First-principles data

Task: estimate the DFT-PBEsol result for ZrPdSi2 (Pmc21) (on the lattice of TiPdSi2).
Answer: calculated band gap Eg 0.00 eV

Task: estimate the optB88-vdW result for Sn8S3Se3Te2 (Pm) (-1.5% uniaxial strain along [100]).
Answer: mean atomic volume 30.3 Å³/atom

Task: estimate the PBE+D3(BJ) result for Sb2Se3 (diantimony triselenide) (Pnma) (+2% biaxial strain in the (100) plane, other dimensions held) (remark: doubtful).
Answer: electron effective mass m* 0.33 m0
In the lab, unstrained Sb2Se3 (Pnma) shows an electron mass of 2.2 m_e.

Task: estimate the PET-OMAD-S+D3(BJ) (machine-learned potential) result for K2SrH2Br2 (P4/mmm) (at 4 GPa) (remark: without LO-TO splitting).
Answer: ω_max(Γ) 1532 cm-1